Computed values

HfO2(001) (monoclinic, hydroxylated, bridging OH at 7.6 nm⁻²), Hf atom (in C11H24HfN3; bonded to 3 N and 5 C, and to O of the surface) of reacted HfCp(NMe2)3 (turned into C11H24HfN3 (with H from the slab, on Hf and O)), surface coverage 0.95 nm⁻²; HSE06 ΔSCF on r²SCAN+rVV10 geometries (remark: its lab check passed, but had no case like this; other products may be lower; less sure for a transition metal in a compound); XPS chemical shift of Hf 4f7/2 from the substrate component: 0.44 eV